Computed values

According to hybrid DFT (HSE06), CaCoNiGe<sub>2</sub> (space group I-4m2, no. 119) (-3% biaxial strain in the (001) plane) has a computed bandgap of 0.00 eV.